Simulation summary

GGA-PBE run on Co₃Cu (Cmmm), using the IrCo₃ cell parameters finished: magnetic moment per atom = 1.29 μB per atom
LDA run on hcp Ni (P6₃/mmc) finished: magnetic moment per atom = 0.63 μB per atom; vs experiment: Ni (fcc, Fm-3m): saturation moment per atom 0.61 μB
PBE+U run on Eu₆Na₁₆C (Im3̄m) finished: magnetic moment per atom = 1.94 μB per atom
GGA-PBEsol run on CrZrN₂ (P3̄m1), using the ZrMoN₂ cell parameters finished: magnetic moment per atom = 0.49 μB per atom
r²SCAN run on CoLaSi₂O₇ (Cmme) finished: magnetic moment per atom = 0.00 μB per atom
r²SCAN run on Pd₂Co₃Fe₅ (P4/mmm) finished: magnetic moment per atom = 2.06 μB per atom
GGA-PBE run on NiBr₂ (R3̄m), biaxial ε∥ = +0.8%, (0001) plane finished: magnetic moment per atom = 0.67 μB per atom
PBE+U run on BiV₂Sr₅O₁₀ (Cm) finished: magnetic moment per atom = 0.17 μB per atom
r²SCAN run on MnCs₂Te₂ (Ibam), uniaxially strained by -3% along [010] finished: magnetic moment per atom = 1.00 μB per atom
PBE+U run on Mn6O5F7 (C2) finished: magnetic moment per atom = 1.39 μB per atom
GGA-PBEsol run on NiPdPtFe (Pmmm) finished: magnetic moment per atom = 1.17 μB per atom
LDA run on VSeTe (P6̄m2), using the MoSeTe cell parameters finished: magnetic moment per atom = 0.18 μB per atom